Cu1 Y1 Zr1 (Cmcm)
functional: r2SCAN meta-GGA
imaginary part of the interband dielectric function at 0.5 eV: 83
imaginary part of the interband dielectric function at 0.75 eV: 58
imaginary part of the interband dielectric function at 1 eV: 41
imaginary part of the interband dielectric function at 1.25 eV: 30
imaginary part of the interband dielectric function at 1.5 eV: 24
imaginary part of the interband dielectric function at 2 eV: 18

La4Ag2In5 (P2/m)
functional: r2SCAN meta-GGA
plasma energy: 3.16 eV
rms Fermi velocity ⟨v_F²⟩^(1/2): 3.68 ×10⁵ m/s
interconnect figure of merit ρλ: 19.9 ×10⁻¹⁶ Ω m²
plasma frequency along the direction where it is lowest: 2.32 eV
maximum plasma frequency: 3.99 eV
ρ × λ (best axis): 13.6 ×10⁻¹⁶ Ω m²

Y7FeBr12 (P-1)
functional: HSE06 hybrid DFT
computed energy band gap: 0.43 eV

Mn7 O24 P6 (P-1)
functional: r²SCAN+U
stiffness coefficient c24: -29.5 GPa
stiffness coefficient c25: -7.1 GPa
stiffness coefficient c26: 12.8 GPa
stiffness coefficient c34: -33.3 GPa
stiffness coefficient c35: 10.1 GPa
stiffness coefficient c36: -5.4 GPa